Calculated properties

With r²SCAN, we obtain for CuO (space group P4₂/mmc) (-1.2% uniaxial strain along [001]) a N(E) within ~0.2 eV of E_F of 0.532 states/eV per atom, a mean Fermi velocity ⟨v_F⟩ of 3.090 10⁵ m/s, a Drude plasma energy ħω_p averaged over directions of 3.694 eV, an unscreened plasma energy in the basal plane of 3.099 eV, a Drude plasma energy ħω_p along the c axis of 4.662 eV and an orientation-averaged ρλ product of 12.06 10⁻¹⁶ Ω m².
With vdW-DF-C09, we obtain for TiMoSi₄ (space group C2/m) a N(E) within ~0.2 eV of E_F of 0.329 states/eV per atom.
Calculations on CaIn₂Si₂ (space group P-3m1) with PBEsol yield a N(E) within ~0.2 eV of E_F of 0.152 states/eV per atom, a G_Hill of 30.12 GPa, an E_Hill of 75.97 GPa, a C11 of 109.6 GPa, a C12 of 40.67 GPa and a C13 of 30.32 GPa.
With r2SCAN+SOC, we obtain for Ta₂Cu (space group P2₁/m) a N(E) within ~0.2 eV of E_F of 0.898 states/eV per atom.